DFT results

Cd$_2$B$_2$SiO$_7$ (P$\bar{4}$2$_1$m) by r2SCAN -> computed band-gap energy 3.74 eV
Ti$_3$N$_2$O (C2/m), constrained to the Ti$_3$C$_2$O lattice by PBEsol+DMFT -> computed band-gap energy 0.00 eV